First-principles data

r2SCAN gives an O atom (bonded to 2 In and 2 Zn; 3.70 Å from the defect) at interstitial H (charge +1; as a hydroxyl; nearest metals Ga at 2.5 Å, In at 2.7 Å, Zn at 3.0 Å, In at 3.2 Å and Ga at 3.6 Å) in amorphous InGaZnO4 generated with a cooling rate of 270 K/ps (remark: not checked against measurements; a learned potential made the glass; without the cell's charged background, about 0.2 eV higher per unit of positive charge; with the core hole its sign may differ) an O 1s XPS binding energy shift (initial-state approximation) referenced to the mean of all O sites in the defect-free film of -0.38 eV and an initial-state O 1s core-level shift (CLS) from the same atom's binding energy in the pristine structure of 0.16 eV.